Simulation summary

| Formula | Space group | System | Method | Remark | Volume [Å³/atom] |
|---|---|---|---|---|---|
| tetragonal Pd₃Al | I4/mmm, #139 | - | PBEsol | - | 14 |
| BaSc2Te4O12 | P-1 | -3.6% uniaxial strain along [100] | r2SCAN | - | 17 |
| monoclinic SnPt₃S₈ | C2/m, #12 | +2.4% biaxial strain in the (100) plane | r2SCAN+rVV10 | - | 20 |
| monoclinic Ni₃AgSn₂Sb | Cm, #8 | +3% biaxial strain in the (100) plane | PBEsol | - | 17 |
| cubic In₄Sn₄Bi₃Sb | P-43m, #215 | - | PBEsol | - | 32 |
| Lu2SeO5 | Aem2 | - | rVV10 | - | 14 |
| trigonal Zr₂Ni₁₂Si₇ | P-3, #147 | - | r2SCAN | - | 12 |
| RbCuFeTe2 | I-4m2 | - | r2SCAN | not the ground state; doubtful: the run may have ended in a false, metastable or unconverged electronic or spin state | 28 |
| In2CS | I-42d | - | HSEsol | - | 20 |
| orthorhombic Cd₄Hg₂SeSTe₄ | C222, #21 | -0.5% biaxial strain in the (001) plane | PBEsol | - | 32 |
| orthorhombic Hf₂ZrMoN₂ | Amm2, #38 | - | HSE06 | - | 15 |
| CaInSn | P63/mmc | at 1.5 GPa | HSE06 | - | 26 |
| monoclinic aluminum niobate | - | -1.6% uniaxial strain along [010] | PET-OMat-S (machine-learned potential) | - | 12 |
| tetragonal AgCu₃Sn₃ | I4mm, #107 | - | PBEsol | - | 18 |
| tetragonal Ti₈Fe₃Ag | P4/mmm, #123 | - | HSE12s | - | 15 |
| hexagonal NaNbTe₂ | P-6m2, #187 | - | MACE-MPA-0 (machine-learned potential) | - | 25 |